DFT results

| compound | space group | case | method | remark | dNN(N) at the dislocation core, q = +1 [angstrom] | Löwdin atomic charge of N at the dislocation core (defect charge state +1) [e] | lowest-energy site to core center distance (q = +1) [angstrom] | ΔV/V (Voronoi) of its most favorable site in the clean core (q = +1) [%] |
|---|---|---|---|---|---|---|---|---|
| cubic Ge | Fd-3m, no. 227 | N substituting for Ge at the Lomer dislocation, Burgers vector 1/2⟨110⟩, line along ⟨110⟩, glide plane (001), core structure: 5/7 ring, one defect per 16.1 Å of line | r2SCAN | the crystal between the cell's cores is strongly sheared | 2.02 | -0.66 | 4.5 | -10.7 |